Simulation summary

## B1 ScN, niobium substitutional on scandium, 1 of 16 replaced
HSE results
calculated maximum gap around the Fermi energy: 0.659 eV
calculated energy gap between occupied and unoccupied states: 0.000 eV
experiment: undoped ScN (Fm-3m): band gap = 0.9 eV

## Ti₃Pt₃GeSi₂ in Imm2, No. 44
HSE results
calculated maximum gap around the Fermi energy: 1.676 eV
calculated energy gap between occupied and unoccupied states: 1.676 eV

## quartz-type GeO₂
HSE results
calculated maximum gap around the Fermi energy: 5.476 eV
calculated energy gap between occupied and unoccupied states: 5.476 eV
experiment: band gap = 6.6 eV (hexagonal, quartz type)

## GdSiO in C2/m, No. 12
HSE results
calculated maximum gap around the Fermi energy: 1.100 eV
calculated energy gap between occupied and unoccupied states: 1.100 eV
maximum spin magnetic moment on a single atom: 6.927 Bohr magnetons